Calculated properties

When the gas-phase reaction Cu(hfac)2 → Cu(hfac)(CF3) + CF3C(O)CHCO (hfac: hexafluoroacetylacetonate) is calculated with transition-state theory on ωB97M-V//PBE0-D3(BJ) with Lindemann falloff (remark: this method missed its lab check on main-group rates; a bond opens before this saddle, over an unknown barrier), the common logarithm of an upper bound to k in s⁻¹ at 300 °C, N2 bath gas at 100 Pa is -9.0. We ran DFT-HSE06 on monoclinic (P21/c) ZrO2 with Er on 6.25% of the cation sites and compensating vacancies on 1.56% of the O sites (stress-free, one quasi-random Zr30Er2O63 cell) (remark: not checked against measurements) and found that its min(apc, bpc, cpc) is 5.180 Å, its intermediate axis length of the pseudocubic unit cell is 5.205 Å and its longest pseudocubic axis is 5.341 Å. When an O atom (bonded to 2 In and 2 Ga; to 2 In and 1 Ga without the defect; 2.94 Å from the defect) at an O vacancy holding one H (charge -1; as H on metal; the missing O was bonded to 1 In, 1 Ga and 1 Zn; nearest metals Ga at 1.7 Å, Zn at 1.9 Å, Zn at 2.9 Å, In at 3.2 Å and In at 3.6 Å) in low-density amorphous InGaZnO4 (5.24 g/cm³) is calculated with DFT-r2SCAN (remark: not checked against measurements; a learned potential made the glass; it may ionize in a larger cell; metals trap two of the electrons, and in HSE06 such forms are almost never as stable as charge +1; without the cell's charged background, about 0.2 eV higher per unit of positive charge; with the core hole its sign may differ), the O 1s binding energy shift in the initial-state approximation, relative to the O mean in the pristine film is -0.04 eV and the initial-state O 1s core-level binding energy shift relative to the same atom in the defect-free structure is 0.04 eV. We ran rev-vdW-DF2 on OH on the (0001) surface of θ-TaN with a full NH layer in the positions of the next N (undissociated, 1.12 molecules/nm²) (remark: an idealized termination; at best metastable, as a reacted form is lower in r2SCAN+rVV10; a bond of the surface opens) and found that its shortest adsorbate–surface O–Ta distance is 1.97 Å.